Simulation summary

compound & symmetry & system & method & Bader charge of the Cr atom in charge state +1 [e] \\
\hline
cubic ordered Ga0.875Al0.125As & F-43m, No. 216 & interstitial chromium atom, an ordered alloy & r2SCAN & 0.77 \\